Computed values

HSE06 on r2SCAN geometries predicts that an O atom (bonded to 1 In and 2 Ga; to 1 In and 3 Ga without the defect; 2.88 Å from the defect) at interstitial H (charge -1; as a hydroxyl; nearest metals Ga at 2.3 Å, In at 2.5 Å, In at 2.5 Å, In at 2.8 Å and Ga at 3.1 Å) in amorphous In-Ga oxide (In:Ga = 1:2) (remark: such values missed their lab check; a learned potential made the glass; metals trap two of the electrons, and in HSE06 such forms are almost never as stable as charge +1; includes a lasting rearrangement of the glass) has a ¹⁷O quadrupolar coupling constant C_Q of 4.94 MHz. G0W0@ωB97X-D3(BJ)//ωB97X-D3(BJ) predicts that gaseous Cu(NMe2)2 (name: bis(dimethylamido)copper) (remark: not checked against measurements) has an IE of occupied level 25, numbered from the top with degenerate levels merged of 27.0 eV. RPBE//rev-vdW-DF2 gives Al(CH3)3/Al3Ta(110) (Al termination, CH3O precoverage 8.6 nm⁻²) (in-plane cell area 1.4 nm²) (remark: the same calculation in rev-vdW-DF2 missed its lab check on clean surfaces; an adsorbed state may be short-lived; the layer has a lower arrangement that the search missed) a ΔE_ads (negative for stable adsorption) of 0.22 eV. r2SCAN gives one impact of a neutral 25 eV Ar atom on Mo(110), with half a layer of O in threefold hollows (2×1) (incident along the normal, aimed at a point 0.1 Å from the highest atom, which is O, on a line that passes 0.10 Å from O 1.1 Å above the top and 1.65 Å from Mo at the top, slab at 0 K) (remark: not checked against measurements; one trajectory, not a mean) an energy of the relaxed post-impact slab and all outgoing species at rest, relative to the initial slab plus the isolated projectile of 0.44 eV. PBEsol on r2SCAN geometries gives calcium diffusing by the vacancy mechanism in pentatitanium trisilicide (space group P63/mcm, hexagonal) (substitutional on the Ti site, paired with V_Ti) (remark: not checked against measurements; an upper bound; activation energies built on it missed their lab check) a migration energy along [001] of 2.79 eV, an upper bound on the migration barrier for three-dimensional diffusion of 3.89 eV and an E_saddle,max (solute hops) − E_min (solute–vacancy pair) of 1.16 eV. r2SCAN gives Cl bound to the Zr vacancy in zirconium boride (space group P6/mmm, hexagonal) (Cl adjacent to 4 B and 2 Zr, including the cost of creating the Zr vacancy, relative to gas-phase Cl2 and pure zirconium) (remark: not checked against measurements) a solution energy without ZPE correction of 9.05 eV and a solution energy E_sol including zero-point energy of 9.08 eV. rev-vdW-DF2 gives bond cleavage in adsorbed CH3CH2CH yielding CH3CH2C* + H* on the Mo/Si termination of tetragonal MoSi2(110) a C-H bond length in the transition state (breaking bond) of 1.59 Å, an abs(ν_imag) at the TS, rigid slab of 816 1/cm, a q_Bader(ads) at the TS of -1.54 e and a ZPE correction to Ea,fwd of -0.11 eV. r2SCAN gives Pt on Si's site next to interstitial Li in diamond cubic Si (space group Fd-3m) (charge 0, Cs but nearly C3v symmetry) (remark: the ground state's spin is unsure; may depend on the cell's size and k-points) an average Li–Si bond length over 3 bonds to the defect Li of 2.448 Å and a net integrated spin magnetization of 1 μ_B. PBEsol ΔSCF on r2SCAN+rVV10 geometries predicts that a surface Co atom (bonded to 9 Co, and to C of the adsorbate; level with the adsorbate-free surface's top heavy atom; one of 8 alike) beside the adsorbed product of the step AlMe* → Al* + Me* (earlier: AlMe3 monomer dissociates at its bond to Me, then the fragment gives Me to the face) on adsorbate-free Co(0001) (adsorption density 1.19 nm⁻²) (remark: its lab check passed, but had no case like this; its calibration, in a metal, may not carry over; the product may have lower forms; about the mean of a spin-split line) has a binding energy of the Co 2p3/2 photoemission line (zero at the Fermi level, calibrated using one measured line) of 778.20 eV. r2SCAN with a full core hole gives an O atom (neighbours Ga at 1.85 Å (which has 4 O), In at 2.03 Å (4 O), In at 2.18 Å (5 O); 2.21 Å from the defect) at an O vacancy (charge +2; the missing O was bonded to 3 In and 1 Ga; nearest metals In at 2.2 Å, In at 2.3 Å, In at 2.5 Å, Ga at 2.6 Å and Ga at 3.1 Å) in amorphous oxide with a metal composition of In:Ga:Zn = 2:1:3 (1 eV line broadening, absolute energy scale set by the measured peak of ZnO) (remark: not checked against measurements; a learned potential made the glass) a peak absorption cross section at the oxygen K edge (1st peak out of 4) of 0.75 Mb, a σ_abs at O K-edge peak 2 of 4 of 0.70 Mb, a photoabsorption cross-section σ at the 3rd of 4 O K-edge peaks of 0.91 Mb and an O K-edge NEXAFS peak height (absolute cross section, 4th of 4 peaks) of 0.47 Mb. HSE06 gives Pd on Mg's site in Mg3CdTe4 (space group P-43m) (an ordered alloy) a zero-phonon energy for electron capture at a centre of charge 0 of 1.50 eV, a structural relaxation energy after a defect of charge 0 captures an electron of 0.23 eV, an avg. phonon energy (e⁻ capture at q = 0) of 22 meV, a HR factor S, lower limit (e⁻ capture, charge state 0) of 10.5, a classical electron capture barrier for charge state 0 of 1.75 eV and a photoluminescence peak energy for radiative recombination of a conduction-band electron with the defect in charge state 0 of 1.27 eV. HSE06 on r2SCAN geometries gives a Ga atom (with a share of the trapped electrons; neighbours O at 1.87, 1.91 and 1.95 Å; nearest metal In at 2.63 Å; 1.64 Å from the defect) at an O vacancy with one H 4.0 Å away (charge -1; as H on metal; the missing O was bonded to 2 In and 2 Zn; the metals nearest to the vacant site are Ga at 1.6 Å, In at 1.6 Å, Zn at 2.1 Å, Ga at 3.2 Å and Zn at 3.4 Å) in amorphous oxide with a metal composition of In:Ga:Zn = 3:1:1 (remark: such values missed their lab check; a learned potential made the glass; it may ionize in a larger cell; metals trap two of the electrons, and in HSE06 such forms are almost never as stable as charge +1) a quadrupole interaction constant C_Q of the ⁷¹Ga nucleus of -19.6 MHz and an electric field gradient asymmetry parameter of 0.59. r2SCAN predicts that the 11 O atoms (those within 4 Å of the defect) at an O vacancy (charge 0; the missing O was bonded to 2 In and 2 Ga; nearest metals In at 1.9 Å, Ga at 2.1 Å, Ga at 2.2 Å, In at 2.4 Å and Zn at 2.9 Å) in amorphous oxide with a metal composition of In:Ga:Zn = 2:1:2 (remark: not checked against measurements; a learned potential made the glass; it may ionize in a larger cell) has a site-averaged initial-state O 1s CLBE shift relative to the same sites without the defect of 0.16 eV. PBE0-D3(BJ)//ωB97X-D3(BJ) gives the gas-phase abstraction MoH2(EtCp)2 + H → MoH2(cyclo[C(CH2CH2)CHCHCHCH])(EtCp) + H2 (remark: the same calculation in ωB97M-V missed its lab check on activation energies) a ΔH‡ (298 K, doublet path, vs. separated reactants) of 23.3 kJ mol⁻¹. PBEsol on HSE06 geometries gives Cl on O's site next to Li on Ga's site in beta-Ga2O3 (space group C2/m) (charge 0, spin 1/2, on the Ga site with 4 O at a mean 1.84 Å and the O site with 3 Ga at a mean 1.91 Å, about C1 symmetry, nucleus: Cl with 1 Li at 2.27 Å and 2 Ga at 2.33 to 2.35 Å, part of the defect, 3.01 Å from the atom with the most spin) a ³⁵Cl NQCC of 16.2 MHz and a Voronoi spin population of the atom of 0.022 electrons. r2SCAN predicts that a vacancy of Cd next to interstitial H in zinc-blende CdTe (space group F-43m) (charge +1, atom: Cd with 3 Te at 2.75 to 2.77 Å, 5.1 Å from the defect) has a ground-state Bader charge of Cd of 0.57 e and a Cd Bader charge variation ΔQ with respect to the perfect lattice of -0.03 e. PBEsol predicts that the band of the C-C stretch of CH3 bonded to C (the lower in wavenumber of 2 such; one mode per cell) at the reacting site after the step AsH2C(CH3)3(g) → AsHC(CH3)3* + H* (at two bonded surface atoms (bare Al and bare As)) on clean (110) surface of AlAs (in-plane cell area of 1.4 nm²) (remark: not checked against measurements; the product may have lower forms; rough, from few k-points) has a total in-plane IR intensity per cell (both components added) of 0.0 km/mol. transition-state theory on r2SCAN+rVV10 gives the reaction NH3 → NH2* + H* (dissociative adsorption) on W(110), with half a layer of O in threefold hollows (2×1) (1.13 nm² cell) (remark: this method missed its lab check on barriers) a log rate (base 10, s⁻¹ per free site) with the gas at 1 Torr as the initial state, at 300 °C of 3.3, a log rate (base 10, s⁻¹ per free site) with the gas at 1 Torr as the initial state, at 400 °C of 3.1, a log10(k/s⁻¹) from the adsorbed state at 100 °C of 0.1, a log10(k/s⁻¹) from the adsorbed state at 200 °C of 2.7, a log10(k/s⁻¹) from the adsorbed state at 300 °C of 4.4 and a log10(k/s⁻¹) from the adsorbed state at 400 °C of 5.6. ωB97X-D3(BJ) predicts that gaseous RuH(CH2CHCH2)2(NH2) has a molecular dipole moment of 0.80 D. r2SCAN+rVV10 predicts that the band of the Si-O stretch of OH bonded to Si (mixed with the motion of the slab's own bonds; bend of OH bonded to Si; the higher in wavenumber of 2 such; 4 modes per cell) at the reacting site after the step Zn-O-H* + HfCl4 → Zn-O-HfCl3* + HCl (earlier: ZnMe2 binds at O-H and loses Me as CH4, then H2O replaces the grafted group's Me with OH, releasing CH4) on α-cristobalite SiO2(101) surface with 4.9 single silanol groups per nm² (in-plane cell area of 1.6 nm²) (remark: such values missed their lab check in r2SCAN+rVV10; the product may have lower forms) has an intensity-weighted average harmonic wavenumber of 942 1/cm and a harmonic frequency ω of the deuterated analog (D for H) of 932 1/cm. HSE06 predicts that Nb on W's site beside P on Se's site in free-standing monolayer 2H-WSe2 has a thermodynamically stable charge state with the Fermi level at mid-gap of -1 e, a highest stable charge state of 0.00 e and a lowest stable charge state of -2 e. r2SCAN gives an added Sn atom in hafnium(IV) carbide (space group Fm-3m, cubic) (kick-out configuration on an C site) a partial charge on tin from Bader analysis of -0.47 e, a Sn magnetic moment of 0 μ_B, a relaxation volume ΔV_rel of 26.8 Å³, a d_min(Sn-C) of 2.19 Å and a d_min(Sn-Hf) of 2.57 Å. r2SCAN ΔSCF predicts that a Ga atom (with a share of the trapped electrons; neighbours O at 1.90, 1.90 and 2.05 Å; nearest metal Ga at 2.55 Å; 1.69 Å from the defect) at an O vacancy (charge 0; the missing O was bonded to 3 Ga; nearest metals Ga at 1.5 Å, Ga at 1.7 Å, Ga at 2.9 Å, Ga at 3.0 Å and Zn at 3.5 Å) in amorphous gallium zinc oxide with an atomic Ga:Zn ratio of 5:1 (remark: not checked against measurements; a learned potential made the glass) has a Ga 2p core-level shift (CLS) from the mean Ga binding energy in the pristine film of -0.52 eV. HSE06 predicts that a complex of silicon replacing hafnium and silicon replacing hafnium in baddeleyite-type hafnium(IV) oxide (charge +1, spin 1/2, about C1 symmetry, nucleus: O with 1 Si at 1.75 Å and 2 Hf at 2.27 to 2.59 Å, with the most spin) has a ¹⁷O A-tensor eigenvalue of smallest magnitude of 25.3 MHz, a ¹⁷O principal hyperfine coupling constant (middle by magnitude) of 25.6 MHz, an oxygen-17 hyperfine interaction tensor eigenvalue farthest from zero of -226 MHz and a core correction A1c to the ¹⁷O Fermi-contact hyperfine coupling of 72.0 MHz. ωB97M-V/C-PCM//B3LYP-D4 predicts that the aqueous cleavage of the Si-Si bond of Si(OH)2-Si on an edge of a ten-atom cage cut from silicon and capped with H, as on a (100) face (a cluster model of silicon) by acid hydrolysis with H3O⁺ (direct mechanism with no adduct intermediate, 3 additional explicit waters, etchant concentration 1 mol/L) (remark: this method missed its lab check; probably too high, as the hydronium must stay beside the bond) has a G_rel of the reactant complex (RC) at 25 °C, with the infinitely separated reactants set to zero of 36.0 kJ mol⁻¹, a Gibbs free energy of TS1 (Si–O formation, Si–Si cleavage and H transfer) relative to the separated reactants at 25 °C of 141.3 kJ mol⁻¹, a Gibbs energy with respect to the infinitely separated reactants of the intermediate with the bond cleaved and a new group attached to the centre at 25 °C of 138.5 kJ mol⁻¹ and a ΔG(separated reactants → product complex) at 25 °C of -47.8 kJ mol⁻¹. harmonic transition-state theory on r2SCAN+rVV10//rev-vdW-DF2 gives the elementary step AlClI2* → AlI2* + Cl* on CoAl(110) (Al/Co termination) precovered with 6.6 Cl nm⁻² (in-plane cell area 0.91 nm²) (remark: the same calculation in rev-vdW-DF2 missed its lab check on clean surfaces' barriers; the energy of spin polarization is rev-vdW-DF2's; the layer rearranges into a higher form than its reference, and a lower one may exist; the program warned about an electronic state; no saddle was found on the path; the slab's lower magnetic state isn't used; may be too fast, as any rise to the separated fragments isn't counted) a log10 of the rate constant of the forward reaction in s⁻¹ at 200 °C of 6.6, a log10 of the rate constant of the forward reaction in s⁻¹ at 300 °C of 7.8 and a log10 of the rate constant of the forward reaction in s⁻¹ at 400 °C of 8.7. TASK predicts that the oxygen-vacancy–hydrogen complex near the interface of amorphous-HfO2-capped monolayer MoS2 (1.1 Å into the a-HfO2 from interface 1) (remark: one site in one model; a metastable level in HSE06; the passivant doesn't stay bonded at the defect; includes a wider rearrangement of the stack; a broken-symmetry spin state; its depth differs with its charge; the same calculation in HSE06 missed its lab check) has a (0/-1) charge transition level above the VBM of monolayer MoS2 of 1.61 eV. HSE06 predicts that potassium replacing aluminum in Y3Al5O12 garnet (at the 16a Wyckoff position with 6 O nearest neighbours, average distance 1.92 Å) (remark: a charge may not be stable; the host's gap may be too narrow) has a (0/−1) acceptor level above the valence band of 1.16 eV and a (0/−1) acceptor level below the conduction band of 5.12 eV. transition-state theory on PBEsol with r2SCAN+rVV10's prefactor gives Al_1 on Ag(110) (remark: the same calculation in r2SCAN+rVV10 missed its lab check on barriers; the prefactor is assumed, and may be tenfold off) an exchange rate per path with a surface atom at 25 °C of 1.9e+09 s⁻¹, an exchange rate per path with a surface atom at 100 °C of 8.5e+09 s⁻¹, an exchange rate per path with a surface atom at 250 °C of 4.6e+10 s⁻¹ and an exchange rate per path with a surface atom at 400 °C of 1.2e+11 s⁻¹. DD-PBE0 on HSE06 geometries predicts that a complex of magnesium replacing titanium and nitrogen replacing oxygen in anatase titanium(IV) oxide (space group I41/amd, tetragonal) (charge 0, spin 1/2, about Cs symmetry, nucleus: N with 1 O at 1.36 Å and 2 Ti at 1.95 to 2.02 Å, part of the defect and with the most spin) (remark: the sign means little, as η is near 1) has a ¹⁴N nuclear quadrupole coupling constant of -4.78 MHz. B3LYP-D4/C-PCM predicts that the second intermediate in the aqueous cleavage of the Si-O bond of Si(NH2)(OH)2-OSiH3 (a cluster model of silicon oxynitride) by H2F3⁻ (3 further explicit waters, etchant at 1 mol/L, associative path; at this point: adduct) has a silicon–oxygen separation along the bond to the leaving group of 1.769 Å. RPBE//rev-vdW-DF2 predicts that the reaction 2 Ni(PF3)4(g) + 9/4 [AlH(CH3)2]2(g) → Ni2Al3(s) + 3/2 Al(CH3)3(g) + 8 PF3(g) + 9/2 CH4(g) (remark: this method missed its lab check, putting depositions too far uphill) has a reaction energy without zero-point or thermal corrections of -2.03 eV, a reaction free energy at 200 °C with each gas at 1 bar of -8.87 eV, a reaction free energy at 300 °C with each gas at 1 bar of -10.23 eV and a reaction free energy at 400 °C with each gas at 1 bar of -11.56 eV.